Relaxed structures from a DFT study of the aqueous cleavage of the Si-O bond of SiF3-OSiF3 (a cluster model of SiO2) by HF2⁻; 3 further explicit waters

They can include metastable forms and fragments. Learned potentials proposed many of the starting structures.

The products' complex (8 F, 7 H, 4 O and 2 Si atoms, charge -1, singlet), relaxed in B3LYP-D4 in a continuum of water:
21
pbc="F F F"
F -2.473 0.76 -0.11
Si -2.849 -0.61 0.607
F -2.516 -0.443 2.15
F -4.438 -0.669 0.534
O -2.315 -1.932 -0.09
Si 1.29 -1.269 0.222
F 1.575 -2.029 1.682
F -0.031 -0.397 0.812
F 0.199 -2.511 -0.265
F 2.327 0.022 0.621
F 2.535 -2.064 -0.569
O 1.423 2.592 0.863
O -0.019 1.962 -1.357
O 0.928 -0.427 -1.429
H 2.161 3.207 0.733
H 1.83 1.7 0.868
H -1.348 -2.158 -0.151
H 0.548 0.526 -1.415
H -0.941 1.859 -1.073
H 1.66 -0.448 -2.066
H 0.455 2.328 -0.566

An intermediate (8 F, 7 H, 4 O and 2 Si atoms, charge -1, singlet), relaxed in B3LYP-D4 in a continuum of water:
21
pbc="F F F"
F -1.698 -2.598 1.734
Si -1.545 -1.116 1.164
F -1.797 -0.162 2.415
F -2.812 -0.908 0.219
O -0.217 -0.855 0.379
Si 1.497 -0.855 0.739
F 1.694 -2.481 0.39
F 1.165 -1.172 2.369
F 3.126 -0.619 1.086
F 1.797 -0.425 -0.894
F -1.547 1.381 -2.217
O 1.294 1 1.125
O -0.818 2.226 0.266
O -0.064 -0.431 -2.784
H -0.931 0.596 -2.461
H 2.084 1.541 0.964
H 0.489 1.492 0.745
H -1.09 1.957 -0.639
H -0.71 3.189 0.227
H 0.617 -0.481 -2.069
H -0.534 -1.28 -2.756

An intermediate (8 F, 7 H, 4 O and 2 Si atoms, charge -1, singlet), relaxed in B3LYP-D4 in a continuum of water:
21
pbc="F F F"
F 0.981 2.527 -1.046
Si 1.619 1.068 -0.936
F 1.381 0.424 -2.381
F 3.195 1.316 -0.863
O 1.034 0.148 0.182
Si 0.82 0.303 1.943
F 2.287 -0.498 2.217
F -0.695 1.099 1.659
F 1.61 1.813 1.911
F 0.548 0.436 3.609
F -0.011 -1.208 1.924
O -2.136 1.041 -0.551
O -1.543 -0.979 -1.903
O -0.462 -2.566 -0.304
H -0.275 -2.07 0.533
H -1.577 1.074 0.266
H -1.965 1.871 -1.025
H -0.888 -0.743 -2.585
H -1.776 -0.103 -1.357
H -1.06 -3.289 -0.056
H -1.085 -1.663 -1.238

An intermediate (8 F, 7 H, 4 O and 2 Si atoms, charge -1, singlet), relaxed in B3LYP-D4 in a continuum of water:
21
pbc="F F F"
F -2.936 -2.38 -0.942
Si -2.715 -1.429 0.308
F -2.173 -2.327 1.497
F -4.177 -0.978 0.749
O -1.798 -0.201 -0.078
Si -1.047 1.111 0.653
F -1.831 0.767 2.124
F -1.819 2.546 0.576
F -0.276 1.459 -0.822
F 0.086 -2.623 -0.529
F 3.424 -0.175 -1.272
O 0.851 -0.782 -1.948
O 2.88 1.485 0.381
O 0.452 0.977 1.368
H 0.401 -1.862 -1.102
H 0.415 0.04 -1.639
H 1.808 -0.627 -1.784
H 2.851 2.367 -0.022
H 3.199 0.546 -0.568
H 0.445 0.772 2.315
H 1.962 1.316 0.734

An intermediate (8 F, 7 H, 4 O and 2 Si atoms, charge -1, singlet), relaxed in B3LYP-D4 in a continuum of water:
21
pbc="F F F"
F 1.423 3.558 1.126
Si 0.759 2.453 0.187
F 1.458 2.666 -1.22
F -0.761 2.888 0.074
O 1.021 1.001 0.767
Si 0.609 0.045 2.069
F -0.789 -0.804 2.03
F -0.195 1.322 2.815
F 1.596 -0.093 3.354
F 1.404 -1.266 1.344
F -0.755 -3.154 -1.41
O -2.333 -1.029 -0.425
O 1.071 -1.581 -1.373
O -0.497 0.584 -1.726
H -1.934 -1.859 -0.754
H -1.26 0.108 -1.316
H -1.997 -0.953 0.485
H 0.05 -2.509 -1.399
H 1.323 -1.489 -0.43
H -0.794 0.839 -2.612
H 0.604 -0.727 -1.588
